At the a search for hops corrected in HSE06 (with a learned potential, which alone relaxed some or all structures) level, 3C-SiC [F-43m] (ion: Cu, by: interstitial, directions: 1) shows a HSE06 migration barrier of interstitial Cu along the lowest-energy path of 1.61 eV.

According to a search for hops corrected in HSE06 (with a learned potential, which alone relaxed some or all structures), BiCrO3 (bismuth chromite) [R3c] (ion: Cu, by: interstitial, directions: 1) has a HSE06 migration barrier of interstitial Cu along the lowest-energy path of 1.29 eV.

At the HSE06 (on a learned potential's structures, which DFT didn't relax again where its forces were small, with any size correction from that potential's own relaxations, and in HSE06's lattice) level, Sc2Ti2O7 [C2/m] shows a HSE06 migration barrier of interstitial Cu along the lowest-energy path of 0.38 eV.

At the HSE06 (on a learned potential's structures, which DFT didn't relax again where its forces were small, with any size correction from that potential's own relaxations, and in HSE06's lattice) level, Ca9Y2O12 [Cmcm] shows a HSE06 migration barrier of interstitial Cu along the lowest-energy path of 1.01 eV.

At the HSE06 (on a learned potential's structures, which DFT didn't relax again where its forces were small, with any size correction from that potential's own relaxations, and in HSE06's lattice) level, Ba5Ta4O15 [P-3m1] (ion: Cu, by: interstitial, directions: 1) shows a HSE06 migration barrier of interstitial Cu along the lowest-energy path of 1.51 eV.

At the HSE06 (on a learned potential's structures, which DFT didn't relax again where its forces were small, with any size correction from that potential's own relaxations, and in HSE06's lattice) level, AlCrO3 [R-3] (ion: Cu, by: interstitial, directions: 1) (remark: here with no correction for the supercell's size) shows a HSE06 migration barrier of interstitial Cu along the lowest-energy path of 1.94 eV.

According to a search for hops corrected in HSE06 (with a learned potential, which alone relaxed some or all structures), pyrochlore Pt2In2O7 (ion: Cu, by: interstitial, directions: 1) has a HSE06 migration barrier of interstitial Cu along the lowest-energy path of 1.97 eV.

According to HSE06 (on a learned potential's structures, which DFT didn't relax again where its forces were small, with any size correction from that potential's own relaxations, and in HSE06's lattice), perovskite ScVO3 has a HSE06 migration barrier of interstitial Cu along the lowest-energy path of 0.34 eV.

At the a search for hops corrected in HSE06 (with a learned potential, which alone relaxed some or all structures) level, ordered Hf0.5Zr0.5O2 [P21/c] (ion: Cu, by: interstitial, directions: 1) shows a HSE06 migration barrier of interstitial Cu along the lowest-energy path of 1.85 eV.

According to HSE06 (on a learned potential's structures, which DFT didn't relax again where its forces were small, with any size correction from that potential's own relaxations, and in HSE06's lattice), BeRh2O4 [Pnma] (ion: Cu, by: interstitial, directions: 1) has a HSE06 migration barrier of interstitial Cu along the lowest-energy path of 1.73 eV.

According to HSE06 (on a learned potential's structures, which DFT didn't relax again where its forces were small, with any size correction from that potential's own relaxations, and in HSE06's lattice), SrTi2O4 [Cmcm] (ion: Cu, by: interstitial, directions: 1) has a HSE06 migration barrier of interstitial Cu along the lowest-energy path of 2.49 eV.

At the a search for hops corrected in HSE06 (with a learned potential, which alone relaxed some or all structures) level, Li8TaNb7O24 [R3] shows a HSE06 migration barrier of interstitial Cu along the lowest-energy path of 1.20 eV.

At the HSE06 (on a learned potential's structures, which DFT didn't relax again where its forces were small, with any size correction from that potential's own relaxations, and in HSE06's lattice) level, Sc2GeO5 [C2/c] shows a HSE06 migration barrier of interstitial Cu along the lowest-energy path of 0.96 eV.

According to a search for hops corrected in HSE06 (with a learned potential, which alone relaxed some or all structures), Tl2V3O8 [P4bm] (ion: Cu, by: interstitial, directions: 1) has a HSE06 migration barrier of interstitial Cu along the lowest-energy path of 0.74 eV.

According to HSE06 (on a learned potential's structures, which DFT didn't relax again where its forces were small, with any size correction from that potential's own relaxations, and in HSE06's lattice), sapphire (aluminum oxide) has a HSE06 migration barrier of interstitial Cu along the lowest-energy path of 1.87 eV.

At the a search for hops corrected in HSE06 (with a learned potential, which alone relaxed some or all structures) level, scheelite-type scandium vanadate [I41/a] (ion: Cu, by: interstitial, directions: 1) shows a HSE06 migration barrier of interstitial Cu along the lowest-energy path of 1.48 eV.

According to a search for hops corrected in HSE06 (with a learned potential, which alone relaxed some or all structures), Dy2Pt2O7 [Fd-3m] (ion: Cu, by: interstitial, directions: 1) has a HSE06 migration barrier of interstitial Cu along the lowest-energy path of 2.20 eV.

At the HSE06 (on a learned potential's structures, which DFT didn't relax again where its forces were small, with any size correction from that potential's own relaxations, and in HSE06's lattice) level, GaAlO3 [R-3] (ion: Cu, by: interstitial, directions: 1) shows a HSE06 migration barrier of interstitial Cu along the lowest-energy path of 1.42 eV.

According to HSE06 (on a learned potential's structures, which DFT didn't relax again where its forces were small, with any size correction from that potential's own relaxations, and in HSE06's lattice), HfTi2O6 [Pnma] (ion: Cu, by: interstitial, directions: 1) has a HSE06 migration barrier of interstitial Cu along the lowest-energy path of 2.85 eV.

According to HSE06 (on a learned potential's structures, which DFT didn't relax again where its forces were small, with any size correction from that potential's own relaxations, and in HSE06's lattice), Mg3TeO6 (magnesium orthotellurate) [Ia-3] (ion: Cu, by: interstitial, directions: 1) has a HSE06 migration barrier of interstitial Cu along the lowest-energy path of 0.99 eV.

According to HSE06 (on a learned potential's structures, which DFT didn't relax again where its forces were small, with any size correction from that potential's own relaxations, and in HSE06's lattice), ZnB2O4 [I-4] (ion: Cu, by: interstitial, directions: 1) has a HSE06 migration barrier of interstitial Cu along the lowest-energy path of 1.60 eV.

At the HSE06 (on a learned potential's structures, which DFT didn't relax again where its forces were small, with any size correction from that potential's own relaxations, and in HSE06's lattice) level, Mg2Sc2Ti2O9 [P-3c1] (ion: Cu, by: interstitial, directions: 1) shows a HSE06 migration barrier of interstitial Cu along the lowest-energy path of 0.58 eV.

At the HSE06 (on a learned potential's structures, which DFT didn't relax again where its forces were small, with any size correction from that potential's own relaxations, and in HSE06's lattice) level, Mg10Ni3O16 [C2/m] (ion: Cu, by: interstitial, directions: 1) shows a HSE06 migration barrier of interstitial Cu along the lowest-energy path of 2.68 eV.

At the HSE06 (on a learned potential's structures, which DFT didn't relax again where its forces were small, with any size correction from that potential's own relaxations, and in HSE06's lattice) level, Zn3(AsO4)2 (zinc arsenate) [Cmce] (ion: Cu, by: interstitial, directions: 1) (remark: here with no correction for the supercell's size) shows a HSE06 migration barrier of interstitial Cu along the lowest-energy path of 1.01 eV.